Computed values

O vacancy near the amorphous La2O3/amorphous SiO2 interface, distance to interface 1 = 0.5 Å, in a-La2O3, nearest neighbors 2 × La, 1 × Si by HSE (remark: one site in one model; shallow levels aren't counted; a nearby site is lower; a lower state of another sort isn't counted; a lower structure may be missing) -> stable charge state at the VBM of amorphous La2O3 2 e, thermodynamically stable charge state for EF at the a-La2O3 CBM 0.00 e
amorphous HfO2 surface with F at an areal density of 6.7 atoms/nm², surface Hf atom (bonded to 5 O and F, and to Cl of the adsorbate; 3.3 Å below the adsorbate-free surface's top heavy atom) beside intact adsorbed AlMe2Cl, at a coverage of 0.84/nm² by r²SCAN ΔSCF on r²SCAN+rVV10 geometries (remark: its lab check passed, but had no case like this; one small patch, and a learned potential made the glass; the surface is metastable, as it has a lower form; its calibration, in a metal, may not carry over; less sure for a transition metal in a compound) -> BE(Hf 4f7/2) relative to E_vac of the surface prior to adsorption (single-line experimental calibration) 22.71 eV